the reaction CH3CHCH2* → CH3CHCH* + H* on Mo(110) | RPBE//rev-vdW-DF2 | activation barrier from the adsorbed reactant: 0.43 eV | energy of the transition state relative to the gas-phase reactant: -0.29 eV
decomposition of adsorbed Si3H8 to adsorbed SiH3SiH2SiH2 and adsorbed H on the silicon-terminated (10-11) face of hexagonal MoSi2 | rev-vdW-DF2 (remark: this method missed its lab check; the saddle has no imaginary mode on a rigid slab; the saddle is mainly another motion than the bond's breaking) | activation barrier from the adsorbed reactant: 0.30 eV | energy of the transition state relative to the gas-phase reactant: -0.22 eV
the reaction RuH(PF2)2(PF3)* → RuH(PF2)(PF3)* + PF2* on Ru(0001) | r²SCAN+rVV10//rev-vdW-DF2 (remark: the same calculation in rev-vdW-DF2 missed its lab check; an earlier saddle may be higher) | activation barrier from the adsorbed reactant: 0.50 eV
H loss from cyclo[C(CH2CH3)CH2CH2CH2CH2]* to the surface, giving cyclo[C(CH2CH3)CH2CH2CH2CH]* + H*, on Ir(111) | r²SCAN+rVV10//rev-vdW-DF2 (remark: the same calculation in rev-vdW-DF2 missed its lab check) | activation barrier from the adsorbed reactant: 0.27 eV
the reaction CCHCHCCCHO* → CCHCHCCCO* + H* on Rh(211) | RPBE//rev-vdW-DF2 | activation barrier from the adsorbed reactant: 0.78 eV